Simulation summary

Formula & Symmetry & System & observed & Theory & Remark & Result \\
\hline
Sc2InO & R-3m, No. 166 & - & - & SevenNet-0 (machine-learned potential) & doubtful: it relaxed to a cell whose proportions differ from the given one's by over 8% & B0 107 GPa \\
Hf2V2CN3 & P4/mmm, No. 123 & - & - & HSE & doubtful & total magnetic moment per atom 0.45 μ_B/atom \\
kesterite-type CZTSe & - & -2% equibiaxial strain in (001) & unstrained Cu2ZnSnSe4 (I-4): band gap 1.0 eV (direct) & HSE & - & computed electronic band gap 0.76 eV \\
LaAlSeS & Pm, No. 6 & +1.6% equibiaxial strain in (001) & - & PET-OMAD-S (machine-learned potential) & - & V/N 23.6 A^3/atom \\